Calculated properties

| Crystal | Space group | System | Functional | Remark | log10 D_Pd (cm²/s) at 100 °C, ∥ c, net transport, not tracer | log10 D_Pd (cm²/s) at 300 °C, ∥ c, net transport, not tracer | log10 D_Pd (cm²/s) at 400 °C, ∥ c, net transport, not tracer |
|---|---|---|---|---|---|---|---|
| palladium silicide | P$\bar{6}$2m | off-stoichiometric, +0.2 at.% Pd | RPBE + transition-state theory with r²SCAN vibrations | the same calculation in r2SCAN missed its lab check on diffusion in compounds; the vibrations may not be converged with the k-points; may not be converged with the cell's size; the crystal distorts easily, so it may depend on the cell; may be far off, as the crystal is nearly unstable; a lower path may exist | -12.8 | -9.9 | -9.2 |